Calculations on the gas-phase dissociation Ti(OEt)3⁺ → Ti(OEt)2 + OEt⁺ (rearranged) with ωB97M-V//ωB97X-D3(BJ) (remark: not checked against measurements) yield a D(0 K) of 4.22 eV.
Calculations on the gas-phase dissociation SnMeI2⁺ → SnI2⁺ (rearranged) + CH3 with ωB97M-V//ωB97X-D3(BJ) (remark: not checked against measurements) yield a D(0 K) of 2.59 eV.
Calculations on loss of H⁻ from gaseous GeHF⁻ to give GeF with ωB97M-V//ωB97X-D3(BJ) (remark: not checked against measurements) yield a D(0 K) of 2.93 eV.
With ωB97M-V//ωB97X-D3(BJ), we obtain for the gas-phase dissociation SnCl2(NHMe2)⁺ → SnCl2⁺ + HNMe2 (remark: not checked against measurements) a D(0 K) of 2.62 eV.
Calculations on the gas-phase dissociation SiMe2(OiPr)⁻ → SiMe2⁻ + OiPr with ωB97M-V//ωB97X-D3(BJ) (remark: not checked against measurements) yield a D(0 K) of 4.42 eV.
Calculations on the gas-phase dissociation SeHBr⁻ → SeH⁻ + Br with ωB97M-V//ωB97X-D3(BJ) (remark: not checked against measurements) yield a D(0 K) of 1.75 eV.
With ωB97M-V//ωB97X-D3(BJ), we obtain for loss of I⁻ from gaseous SiHFI2⁻ to give SiHFI (remark: not checked against measurements) a D(0 K) of 1.36 eV.
With ωB97M-V//ωB97X-D3(BJ), we obtain for SiCl(NCO)⁺ formation from gaseous SiCl2(NCO)⁺ by neutral loss of Cl (remark: not checked against measurements) a D(0 K) of 4.60 eV.
Calculations on the reaction HCOCl⁺(g) → HCO(g) + Cl⁺(g) with ωB97M-V//ωB97X-D3(BJ) (remark: not checked against measurements) yield a D(0 K) of 5.21 eV.
With ωB97M-V//ωB97X-D3(BJ), we obtain for the gas-phase dissociation VCl3(NHMe)⁻ → VCl3 + NHMe⁻ (remark: not checked against measurements) a D(0 K) of 5.47 eV.
With ωB97M-V//ωB97X-D3(BJ), we obtain for the breakup of the free negative ion RuO2F⁻ into RuOF⁻ and O fragments (remark: not checked against measurements; unsure, as CCSD(T) disagrees; a ground state's spin is unsure) a D(0 K) of 5.56 eV.
With ωB97M-V//ωB97X-D3(BJ), we obtain for the gas-phase dissociation SnF3(NH2)⁻ → SnF3 + NH2⁻ (remark: not checked against measurements) a D(0 K) of 4.19 eV.